a-InGaZnO$_4$ (cooling rate 3 K/ps), Zn atom (neighbours O at 2.00, 2.01, 2.07, 2.11 and 2.12 Å; nearest metal Zn at 3.08 Å), quenched sample no. 1, free of defects
functional: r2SCAN ΔSCF
remark: not checked against measurements; a learned potential made the glass
ΔE$_B$(Zn 2p) with respect to the pristine-film Zn average: -0.12 eV

amorphous In-Zn-O with In:Zn = 1:3, Zn atom (neighbours O at 1.90, 1.93 and 1.96 Å; nearest metal Zn at 2.83 Å; 2.27 Å from the defect) at an O vacancy (charge +2; the missing O was bonded to 1 In and 3 Zn; nearest metals Zn at 2.1 Å, In at 2.2 Å, Zn at 2.3 Å, Zn at 2.4 Å and In at 3.4 Å)
functional: HSE06 ΔSCF on r2SCAN geometries
remark: not checked against measurements; a learned potential made the glass; includes a lasting rearrangement of the glass; without the cell's charged background, about 0.2 eV higher per unit of positive charge
ΔE$_B$(Zn 2p) with respect to the pristine-film Zn average: 0.59 eV

In-Ga-Zn oxide (amorphous, 1:1:4 metal atomic ratio), Zn atom (neighbours O at 1.87, 1.97 and 1.97 Å; H at 1.68 Å; nearest metal In at 2.66 Å; 1.68 Å from the defect) at interstitial H (charge -1; as H on metal; nearest metals Zn at 1.7 Å, In at 1.8 Å, Zn at 2.6 Å, Ga at 3.2 Å and Zn at 3.2 Å)
functional: HSE06 ΔSCF on r2SCAN geometries
remark: not checked against measurements; a learned potential made the glass; usually not the lowest form at this charge; without the cell's charged background, about 0.2 eV higher per unit of positive charge
ΔE$_B$(Zn 2p) with respect to the pristine-film Zn average: 0.07 eV